DFT results

HSE06 predicts that H at an interstitial site in low-density amorphous InGaZnO$_4$, ρ = 5.24 g cm⁻³ (remark: a learned potential made the glass; not checked against measurements; leaves out levels buried in the valence band; some of its traps are shallow in r2SCAN, and may ionise in a larger cell) has a standard deviation over sites of the filled Kohn-Sham defect level (charge -1, as a hydroxyl beside two trapped electrons) of 0.44 eV.